{"formula": "perovskite SrHfS₃", "case": "(010) slab, outermost layer S, subsurface Hf, from the bulk band edges", "xc": "HSE06", "VBM depth below vacuum [eV]": 6.93}
{"formula": "AlPO₄·2H₂O", "sg": "No. 14", "case": "(101̄) slab, outermost layer H (out of OH), subsurface O (out of AlPO₃H), H, O (out of OH), H (out of OH), O, AlPO₂H (out of AlPO₃H), OH, O (out of OH) and AlPO₃H, from the bulk band edges", "xc": "HSE06", "VBM depth below vacuum [eV]": 8.40}
{"formula": "CdGa₄Sb₄Se", "sg": "No. 160", "case": "(112̄0) slab, outermost layer CdGa₄Sb₄Se, subsurface CdGa₄Sb₄Se, from the bulk band edges", "xc": "r2SCAN+rVV10", "VBM depth below vacuum [eV]": 4.72}
{"formula": "Ba2Si3O8", "sg": "P21", "case": "(001) surface, ending in O over Ba, from the bulk band edges", "xc": "HSE06", "VBM depth below vacuum [eV]": 6.35}
{"formula": "Ba₂Sn₃O₈", "sg": "No. 12", "case": "(100) slab, outermost layer Ba, subsurface O, from the bulk band edges", "xc": "r2SCAN", "VBM depth below vacuum [eV]": 3.23}
{"formula": "Ba₂LaSbO₆", "sg": "No. 148", "case": "(112̄0) slab, outermost layer half a layer of O, subsurface O, from the bulk band edges", "xc": "HSE06", "VBM depth below vacuum [eV]": 6.69}
{"formula": "wolframite-type ScTaO₄", "case": "(010) slab, outermost layer 2 O, subsurface Sc, from the bulk band edges", "xc": "HSE06", "VBM depth below vacuum [eV]": 8.11}
{"formula": "Sr2Cu2ZrSe5", "sg": "C2/m", "case": "(10-1) surface, ending in Cu over Se, from the bulk band edges", "xc": "r2SCAN", "VBM depth below vacuum [eV]": 4.81}
{"formula": "Mg2InPN4", "sg": "Pmn21", "case": "(110) surface, ending in In over N, from the bulk band edges", "xc": "r2SCAN", "VBM depth below vacuum [eV]": 4.41}
{"formula": "tetragonal SiS₂", "sg": "No. 122", "case": "(110) slab, outermost layer S, subsurface Si, from the bulk band edges", "xc": "r2SCAN", "VBM depth below vacuum [eV]": 7.63}
{"formula": "YScN₂", "sg": "No. 123", "case": "(001) slab, outermost layer ScN, subsurface YN, from the bulk band edges", "xc": "HSE06", "VBM depth below vacuum [eV]": 4.70}
{"formula": "CaCuF₄", "sg": "No. 140", "case": "(100) slab, outermost layer 2 F, subsurface CaCu, from the bulk band edges", "xc": "r2SCAN", "VBM depth below vacuum [eV]": 7.97}
{"formula": "Sr₃Si₂As₄", "sg": "No. 15", "case": "(010) slab, outermost layer Sr, subsurface SrAs₂, from the bulk band edges", "xc": "HSE06", "VBM depth below vacuum [eV]": 4.03}
{"formula": "GaMo4Te4Se4", "sg": "F-43m", "case": "(111) surface, ending in Mo over 3 Se, from the bulk band edges", "xc": "HSE06", "VBM depth below vacuum [eV]": 3.86}
{"formula": "KGdS₂", "sg": "No. 166", "case": "(0001) slab, outermost layer half a layer of K, subsurface S, from the bulk band edges", "xc": "HSE06", "VBM depth below vacuum [eV]": 2.54}
{"formula": "K₂Y₄Cu₄Se₉", "sg": "No. 12", "case": "(001) slab, outermost layer Se, subsurface Y, from the bulk band edges", "xc": "HSE06", "VBM depth below vacuum [eV]": 5.53}
{"formula": "Rb₂CuBr₂Cl₂", "sg": "No. 64", "case": "(100) slab, outermost layer Br, subsurface Rb, from the bulk band edges", "xc": "HSE06", "VBM depth below vacuum [eV]": 6.30}
{"formula": "CaLaCuSe₂S", "sg": "No. 63", "case": "(010) slab, outermost layer Ca, subsurface 2 Se, from the bulk band edges", "xc": "r2SCAN", "VBM depth below vacuum [eV]": 3.99}
{"formula": "AgZrO(AsO₄)", "sg": "No. 15", "case": "(110) slab, outermost layer Ag (out of AgAs), subsurface O, As (out of AgAs) and O, from the bulk band edges", "xc": "HSE06", "VBM depth below vacuum [eV]": 7.29}
{"formula": "La2ZnO4", "sg": "C2/m", "case": "(010) surface, ending in La2ZnO4 over La2ZnO4, from the bulk band edges", "xc": "r2SCAN", "VBM depth below vacuum [eV]": 4.58}
{"formula": "βII-Li₂ZnSiO₄", "case": "(010) slab, outermost layer Li₂O₂, subsurface ZnSiO, from the bulk band edges", "xc": "HSE06", "VBM depth below vacuum [eV]": 7.24}
{"formula": "MgZnSe₂", "sg": "No. 31", "case": "(100) slab, outermost layer MgZnSe₂, subsurface MgZnSe₂, from the bulk band edges", "xc": "r2SCAN+rVV10", "VBM depth below vacuum [eV]": 6.21}
{"formula": "CaTi₂F₁₀", "sg": "No. 5", "case": "(001) slab, outermost layer half a layer of F, subsurface F and TiF, from the bulk band edges", "xc": "HSE06", "VBM depth below vacuum [eV]": 11.68}
{"formula": "HgCd₂SeS₂", "sg": "No. 36", "case": "(110) slab, outermost layer HgCdSeS, subsurface Cd₂S₂, from the bulk band edges", "xc": "HSE06", "VBM depth below vacuum [eV]": 6.29}
{"formula": "Nd2Pt2O7", "sg": "Fd-3m", "case": "(331) surface, ending in 2 O over O, from the bulk band edges", "xc": "r2SCAN", "remark": "4f levels left out", "VBM depth below vacuum [eV]": 5.45}
{"formula": "Zn4P6N12Se", "sg": "I-43m", "case": "(100) surface, ending in 2 N over P4Se, from the bulk band edges", "xc": "r2SCAN", "VBM depth below vacuum [eV]": 7.56}
{"formula": "Sr2VN3", "sg": "C2/c", "case": "(021) surface, ending in Sr over N, Sr (out of SrN), N (out of SrN), V, N and SrN, from the bulk band edges", "xc": "HSE06", "VBM depth below vacuum [eV]": 2.97}
{"formula": "Gd5V2O12", "sg": "C2", "case": "(100) surface, ending in 2 Gd over 4 O, from the bulk band edges", "xc": "r2SCAN+U", "VBM depth below vacuum [eV]": 3.02}
{"formula": "Be2GeSiAs4", "sg": "I-4", "case": "(110) surface, ending in As over BeSi, from the bulk band edges", "xc": "r2SCAN", "VBM depth below vacuum [eV]": 5.30}
{"formula": "LaP5", "sg": "P21/m", "case": "(011) surface, ending in P over P, P and P, from the bulk band edges", "xc": "r2SCAN", "VBM depth below vacuum [eV]": 4.81}
{"formula": "BaMn₂O₃", "sg": "No. 71", "case": "(011) slab, outermost layer half a layer of Ba, subsurface O, from the bulk band edges", "xc": "HSE06", "VBM depth below vacuum [eV]": 2.83}
{"formula": "GaIrS", "sg": "Pmn21", "case": "(010) surface, ending in S over Ir, from the bulk band edges", "xc": "HSE06", "VBM depth below vacuum [eV]": 6.99}